Calculated properties

1. Ge3Si3N8 (Cc), N-site C (C_N) (site 4 of 8), 1 in 16: PET-OMat-S+D3(BJ) (machine-learned potential) substitution energy 2.82 eV